amorphous InGaZnO4, O atom (bonded to 1 In, 1 Ga and 2 Zn; 3.39 Å from the defect) at an O vacancy (charge +2; the missing O was bonded to 2 Ga and 1 Zn; nearest metals Ga at 2.3 Å, Zn at 2.6 Å, Ga at 3.0 Å, Ga at 3.4 Å and Zn at 3.4 Å) by HSE06 on r2SCAN geometries (remark: such values missed their lab check; a learned potential made the glass) => quadrupole coupling C_Q of ¹⁷O 2.08 MHz